Calculated properties

a-Si0.61B0.39O1.247N0.372 was studied in r2SCAN (remark: a learned potential made the glass), where its ε(0) equals 4.28. Within r2SCAN, amorphous 80.2SiO2-19.8Ta2O5 (mol%) (remark: a learned potential made the glass) is found to have a calculated energy gap including band tails of 4.16 eV.